C26H16O2 [No. 14], under 1 GPa pressure by r2SCAN+D4 => effective mass of electrons 1.19 mₑ
ordered Sr2AsCl0.5Br0.5 [No. 2], under 3 GPa pressure by hybrid DFT (HSE06) => effective mass of electrons 0.35 mₑ
HfSSe [No. 186] by LDA+SOC => effective mass of electrons 0.50 mₑ
SrSbAsO6 [No. 149] by SCAN => effective mass of electrons 0.42 mₑ
Bi2SnTeSe4 [No. 1] by OFR2 (remark: doubtful) => effective mass of electrons 0.32 mₑ
Mg6Te5Se [C2/m], +3.6% shear strain between [001] and [010] by DFT (PBEsol) => effective mass of electrons 0.23 mₑ
Ne [Fm-3m], at 4 GPa by r2SCAN+rVV10 => effective mass of electrons 0.70 mₑ; vs lab value: Ne (solid, Fm-3m) at ambient pressure: electron mass = 0.5 m_e (from Wannier series of CH3I impurity, impurity exciton spectra)
Zn2Pb2GeO8 [No. 12], in the Zn2Sn2GeO8 lattice by DFT (PBEsol) => effective mass of electrons 0.23 mₑ
CsSbTe2 [No. 160], under +3.6% shear between [0001] and [11-20] by DFT (PBEsol) => effective mass of electrons 0.14 mₑ
C10H12P2O4 [No. 2] by HSE06+D3 => effective mass of electrons 1.47 mₑ
BaCaBiBr (barium calcium bismuth bromide) [No. 166], in the BaCaSbBr lattice by DFT (PBEsol) => effective mass of electrons 0.64 mₑ
C12H6N2O2S2 [No. 14] by rVV10 (remark: doubtful) => effective mass of electrons 3.17 mₑ
C9H6FNO3Se [No. 2], in the C9H6FNO3S lattice by HSE06+D3 => effective mass of electrons 3.06 mₑ
ordered Sn0.125Ge0.125Si0.75 [No. 82], -1.2% isotropic strain within the (100) plane by hybrid DFT (HSE06) => effective mass of electrons 0.26 mₑ
RuO4 (ruthenium oxide) [No. 15], -1% isotropic strain within the (100) plane by HSE06+D3(BJ) => effective mass of electrons 2.16 mₑ
C12H9NOS2 [No. 14], under 1 GPa pressure by rVV10 (remark: doubtful: the cell isn't fully relaxed) => effective mass of electrons 3.36 mₑ
ZnHF [No. 31] by TASK => effective mass of electrons 0.35 mₑ
CH4N2Se [Pmc21], +3.6% shear strain between [100] and [001] by DFT (r2SCAN) => effective mass of electrons 1.92 mₑ
C6Cl4S4 [No. 14], +2.4% uniaxial deformation along [001] by vdW-DF-cx => effective mass of electrons 1.63 mₑ
3R-CuCNS by DFT (r2SCAN) => effective mass of electrons 1.55 mₑ
zircon-type LuVO4, +1% strain along [110], no Poisson relaxation by HLE16 => effective mass of electrons 1.65 mₑ
C20H17N3O3 [No. 1], under 2 GPa pressure by MGGAC (remark: doubtful) => effective mass of electrons 4.32 mₑ
B1 AlN by rVV10 => effective mass of electrons 0.39 mₑ
PdGeS2Se [No. 12] by r2SCAN+rVV10 => effective mass of electrons 0.40 mₑ